{"formula": "orthorhombic MoTaKO6", "sg": "Cmm2", "case": "gap: G0W0, wavelength: 285, thickness: 500", "xc": "G₀W₀@r²SCAN", "calculated G0W0 band gap used for the scissor correction of the spectrum [eV]": 3.07, "calculated G₀W₀ quasiparticle band gap [eV]": 3.07}